Calculated properties

PbBi intermetallic [C2/m, no. 12], uniaxially strained by -1% along [100] by PET-OMAD-S (machine-learned potential) (remark: doubtful: it relaxed to a cell whose proportions differ from the given one's by over 8%) -> energy relative to the unstrained cell 0.220 meV/atom, uniaxial stress, positive in tension -0.216 GPa